DFT results

1. Ca3VN3 (space group Cmcm), O on N's site, site 8g at 0.19 0.62 0.25, in the growth that favours it most: r2SCAN with HSE06 band edges (remark: further charges may be stable) formation energy with Fermi level in mid gap 0.58 eV
2. MnO$_{2}$ (space group R-3m): r2SCAN + spin-orbit coupling orbital moments (spins along c, Mn) -0.014 μB, orbital moments (spins along a, Mn) -0.011 μB
3. KHg$_{2}$GaBr$_{4}$ (space group Fddd): r2SCAN+rVV10 quadrupole coupling size (Hg) 27.6 MHz, highest NQR line (Hg) 14.0 MHz
4. CrMnFeGe (space group I-4m2): r²SCAN quadrupole coupling size (Mn) 16.9 MHz, highest NQR line (Mn) 5.07 MHz, field gradient Vzz (Fe) 7.15 ×10²¹ V/m², field gradient's asymmetry (Fe) 0.00, field gradient Vzz (Ge) 4.42 ×10²¹ V/m², field gradient's asymmetry (Ge) 0.00
5. Bi$_{4}$In$_{2}$S$_{9}$ (space group P-3c1): HSE06 + spin-orbit coupling undoped conductivity over relaxation time (c, 600 K) 0.00051 ×10¹⁸ per Ω m s, undoped conductivity over relaxation time (c, 900 K) 0.014 ×10¹⁸ per Ω m s
6. MgMnP2O7 (space group C2), at 300 K: r2SCAN+U median speed (heat carriers) 2.3 km/s
7. NaSrAuSe$_{2}$ (space group P2/c), Mössbauer signal from 197Au nuclei: r2SCAN+rVV10 quadrupole splitting (Au) -5.37 mm/s, field gradient Vzz (Au) -50.6 ×10²¹ V/m², field gradient's asymmetry (Au) 0.06
8. Lu$_{3}$Co (space group Pnma): r2SCAN + spin-orbit coupling magnetic anisotropy constant 0.23 MJ/m³, magnetic anisotropy energy 0.13 meV per magnetic atom
9. NbRhIrGa (space group I-4m2): r²SCAN field gradient Vzz (Ir) -3.06 ×10²¹ V/m², field gradient's asymmetry (Ir) 0.00, quadrupole coupling size (Ir) 60.5 MHz, highest NQR line (Ir) 30.2 MHz
10. Ca$_{2}$Au$_{6}$Ge (space group Fm-3m): r²SCAN field gradient Vzz (Au) -14.6 ×10²¹ V/m², field gradient's asymmetry (Au) 0.00, quadrupole coupling size (Au) 193 MHz, highest NQR line (Au) 96.5 MHz
11. melt-quenched amorphous Si$_{0.16}$Sb$_{0.08}$Se$_{0.76}$: HSE06 (remark: a learned potential made the glass; the network and its density may be an artifact of the potential) calculated gap without tail states 2.372 eV
12. Mg$_{x}$Cu$_{1-x}$O (x = 0.625) (space group Fm-3m), statistically disordered mixed crystal: r²SCAN (remark: The cell didn't keep the structure that is given, since it was strained by 6%, so its values are those of a distorted form) mixing energy 2.4 meV/atom, interaction parameter 0.021 eV per shared site, net spin moment 0.00 μB/atom, volume above Vegard's law 2.4 %
13. Sc$_{3}$Pd$_{2}$ (space group P4/mmm): r²SCAN electrons outside the atoms per formula unit 0.21
14. Fe2Co3Ni4 (space group C2/m): r2SCAN + spin-orbit coupling magnetic anisotropy constant 0.072 MJ/m³, magnetic anisotropy energy 0.0049 meV per magnetic atom, magnetic anisotropy field 0.11 T, magnetic hardness parameter 0.18, bound on the energy product 134 kJ/m³
15. HfCo$_{2}$Pd (space group P4/mmm): r²SCAN elastic constant (C66) 75.1 GPa
16. sulphotsumoite (Bi$_{3}$Te$_{2}$S), holes: r2SCAN + spin-orbit coupling (remark: The undoped crystal's own electrons and holes change the coefficient by 10 μV/K or more up to 10¹⁹ per cm³ at 300 K, up to 10²⁰ at 600 K and up to 10²⁰ at 900 K, and the second set's often at heavier doping and lower temperature too. Those values hang on the gap, and on giving electrons and holes the same relaxation time. r2SCAN usually makes a gap too narrow. HSE06 gives these bands a gap of 0.04 eV) highest power factor over relaxation time (300 K) 7.8 ×10¹⁰ W/(m K² s), highest power factor over relaxation time (600 K) 5.9 ×10¹⁰ W/(m K² s), highest power factor over relaxation time (900 K) 4.7 ×10¹⁰ W/(m K² s)